First-principles data

compound, space group, system, experimental value, method, remark, surface energy [J/m2]
CuMgAs, #62, (101)-oriented surface, -, DFT (PBEsol), -, 0.8
ZrGe2, #63, (131)-oriented surface, -, DFT (PBEsol), -, 1.4
MgSr4Ba11O16, #139, (001)-oriented surface, -, r2SCAN meta-GGA, -, 0.4
ordered Mg0.2Zn0.8O, #156, (10-11)-oriented surface, -, r2SCAN meta-GGA, may be polar, 1.4
chalcopyrite AgGaSe2, I-42d, (101) surface, -, r²SCAN+rVV10, -, 0.5
RhFe12, #148, (10-10)-oriented surface, -, r2SCAN meta-GGA, -, 2.6
Ti2ScO5, #15, (112)-oriented surface, -, r2SCAN meta-GGA, -, 1.3
Ga4SnSb2Se, I-42m, (211) surface, -, r²SCAN+rVV10, -, 0.7
ordered Hf0.5Zr2.5Si2, #83, (210)-oriented surface, -, r2SCAN meta-GGA, -, 2.3
ordered HgSe0.2S0.8, #156, (11-22)-oriented surface, -, r²SCAN+rVV10, -, 0.4
Pd2Sc7Te2, #44, (001)-oriented surface, -, r2SCAN meta-GGA, -, 1.0
PdNa6Si2, #166, (01-12)-oriented surface, -, r2SCAN meta-GGA, -, 0.4
GaNi2, #194, "(11-20)-oriented surface, NM calculation", -, r2SCAN meta-GGA, -, 1.8
ordered SiSe0.75S0.25, #31, (310)-oriented surface, -, r2SCAN meta-GGA, perhaps lowered by a distortion, 0.1
CoAs2O6, #162, (0001)-oriented surface, -, r²SCAN+U+rVV10, may be polar, 2.3
Y2Si2O7, #11, (012)-oriented surface, -, r²SCAN+rVV10, -, 1.4
NbLuSr2O6 double perovskite, -, (11-3)-oriented surface, -, r2SCAN meta-GGA, -, 1.3
Be4Te3Se, P-4m2, (100) surface, -, r²SCAN+rVV10, -, 0.6
WTa11Si24, #5, (010)-oriented surface, -, r2SCAN meta-GGA, -, 2.4
SnAl2La2, #127, (201)-oriented surface, -, r2SCAN meta-GGA, -, 0.9
SnPr3, #221, (110)-oriented surface, -, r2SCAN meta-GGA, -, 1.0
Gd2S3-type Y2O3, -, (100)-oriented surface, "Y2O3 (cubic, Ia-3): mean surface energy = 1.66 J/m² (surface enthalpy)", r2SCAN meta-GGA, -, 0.9
OsTcV2, #225, (311)-oriented surface, -, r2SCAN meta-GGA, -, 3.4
PdNdKO3, #12, (001)-oriented surface, -, r2SCAN meta-GGA, -, 0.5